Computed values

polar orthorhombic (Pca21) ZrO2 with Ba on 3.12% of the cation sites and compensating vacancies on 1.56% of the O sites, epitaxial constraint: polar phase (111), biaxial strain +1%, orientation of lowest energy for this phase, 1 SQS, Zr31BaO63 | r2SCAN+rVV10 | effective coordination number of Ba 7.0 | mean bond length of Ba 2.607 Å | effective coordination number of Zr 6.6 | mean bond length of Zr 2.148 Å | effective coordination number of O 3.3 | mean bond length of O 2.148 Å
periodic (110) heterostructure of alternating B1-phase SrO and BaO layers, 3 and 1 cation planes in turn, stress-free, space group Pmmm | r2SCAN+rVV10 (remark: not checked against measurements) | effective coordination number of Ba 6 | largest displacement of Ba from its ideal site 0.00 Å | largest displacement of O from its ideal site 0.11 Å
polar orthorhombic (Pca21) HfO2 with Ba on 3.12% of the cation sites and compensating vacancies on 1.56% of the O sites, (001) thin film under +3% biaxial strain, one quasirandom Hf31BaO63 supercell | r2SCAN+rVV10 | effective coordination number of Ba 7.0 | mean bond length of Ba 2.623 Å | effective coordination number of Hf 6.3 | mean bond length of Hf 2.135 Å | effective coordination number of O 3.2 | mean bond length of O 2.137 Å
Ba-doped tetragonal (P42/nmc) Hf0.5Zr0.5O2 with Ba on 3.12% of cation sites and compensating vacancies on 1.56% of O sites, epitaxial constraint: polar phase (001), biaxial strain +2%, orientation of lowest energy for this phase, 1 SQS, Zr16Hf15BaO63 | r2SCAN+rVV10 (remark: the tetragonal cell is distorted, and is tetragonal only on average) | effective coordination number of Ba 8.0 | mean bond length of Ba 2.638 Å | effective coordination number of Hf 6.1 | mean bond length of Hf 2.118 Å | effective coordination number of Zr 6.2 | mean bond length of Zr 2.142 Å
Ba-doped tetragonal (P42/nmc) ZrO2 with Ba on 9.38% of cation sites and compensating vacancies on 4.69% of O sites, σ = 0, single SQS configuration, Zr29Ba3O61 | r2SCAN+rVV10 (remark: the tetragonal cell is distorted, and is tetragonal only on average) | effective coordination number of Ba 7.3 | mean bond length of Ba 2.607 Å | effective coordination number of Zr 6.6 | mean bond length of Zr 2.150 Å | effective coordination number of O 3.3 | mean bond length of O 2.157 Å